First-principles data

## clean copper (111) versus OH-terminated amorphous HfO2 (6.7 OH/nm²), initial uptake of tetrakis(tert-butoxo)hafnium after the inhibitor butanethiol (100 Pa; a full layer wherever it stays), precursor at 10 Pa
transition-state theory on rev-vdW-DF2//r²SCAN+rVV10 (no better than guessing on published processes) results
remark: this method missed its lab check on sticking probabilities; first steps on ideal surfaces, not a film's selectivity; one patch of a glass that a learned potential made; the limits are for a further step that takes 1 s or no time; this approach missed its lab check on selectivity; uptake on Cu(111) is rough; uptake on HfO2 is rough
lower bound on the base-10 logarithm of the uptake rate on Cu(111) relative to HfO2 at 150 °C: -31.0
lower bound on the base-10 logarithm of the uptake rate on Cu(111) relative to HfO2 at 250 °C: -24.8
orders of magnitude by which uptake on Cu(111) is faster than on HfO2 at 150 °C, upper limit: -9.8
orders of magnitude by which uptake on Cu(111) is faster than on HfO2 at 250 °C, upper limit: -7.4